## unpassivated Si(111)-2×2 surface with silicon adatoms, reaction GeH4(g) → GeH3* + H* (dissociative adsorption; GeH3 goes to the Si adatom and H to the Si rest atom) at an adatom and the nearest rest atom (bare Si and bare Si), surface supercell of 1.54 nm²
transition-state theory on RPBE//r2SCAN+rVV10 results
remark: r2SCAN+rVV10 missed its lab check on barriers
log10(rate/s⁻¹) per free site from the gas at 1 Torr, 400 °C: -2.6
log10(rate/s⁻¹) per free site from the gas at 1 Torr, 600 °C: -1.1
log10(rate/s⁻¹) per free site from the gas at 1 Torr, 800 °C: -0.1
log10(rate/s⁻¹) per free site from the gas at 1 Torr, 1000 °C: 0.7

## IrSi in Pnma, (102) face, outer planes as cut: Ir/Si/Ir/Si at depths of 0.0/0.6/0.9/1.0 Å, axes: 5.6 × 3.3 × 6.3 Å
optB88-vdW//rev-vdW-DF2 results
remark: not checked against measurements
surface energy per unit area: 2.27 J/m²

## the aqueous cleavage of the Sn-O bond of Sn(CH3)(OH)2-OSn(OH)2CH3 (a cluster model of a tin-oxo resist) by water, 3 further explicit waters, in pure water, hydrolysis
ωB97M-V/SMD//B3LYP-D4 results
remark: this method missed its lab check; the metal has fewer neighbors than in many solids, so may react far more easily than its film; the metal may hold too few waters; ωB97M-V's barriers on metals are below measured ones; forms with a further bridge, which can be much lower, were left out
activation free energy at 25 °C (largest rise from the reactants or any earlier minimum): 19.9 kJ mol⁻¹
lg(k/s⁻¹) per bond from Eyring theory in pure H2O at 25 °C: 9.3

## first transition state in the aqueous cleavage of the Si-O bond of Si(OH)3-OGa(OH)2(H2O) (a cluster model of a silicate of Ga) by water (helped by H3PO4), 3 further explicit waters, etchant at 1 mol/L, associative path; at this point: Si-O forms
ωB97M-V/SMD//B3LYP-D4 results
Si-O WBO (bond to leaving group): 0.75
q_IAO(central Si): 1.90 e
net atomic charge of the leaving O from IAO population analysis: -0.99 e
Wiberg bond order of the Si–O bond being formed: 0.20